{"compound": "tungstic oxide (WO3)", "space_group": "P6_3/mcm", "method": "r2SCAN", "cohesive energy per atom with spin-orbit coupling (SOC) [eV/atom]": 6.31, "lab value": "WO3 (P21/c): cohesive energy 6.3217 eV per atom (standard enthalpy of atomisation at 298 K)"}
{"compound": "LiNiH3", "space_group": "Pm-3m", "system": "conduction-band electrons", "method": "HSE06 + spin-orbit coupling", "Seebeck coefficient at 600 K and a carrier concentration of 1e+18 cm⁻³ [μV K⁻¹]": -3, "Seebeck coefficient at 600 K and a carrier concentration of 1e+19 cm⁻³ [μV K⁻¹]": -3, "Seebeck coefficient at 600 K and a carrier concentration of 1e+20 cm⁻³ [μV K⁻¹]": -3, "Seebeck coefficient at 600 K and a carrier concentration of 1e+21 cm⁻³ [μV K⁻¹]": -2}